Computed values

Formula	Symmetry	Case	Method	Remark	Highest spin magnetic moment among all atomic sites [Bohr magnetons]
rhombohedral CrRuIrGa	R3m	-2% uniaxial strain along [1-100]	r2SCAN	doubtful: the result may have an error that comes from the set-up or the analysis	2.384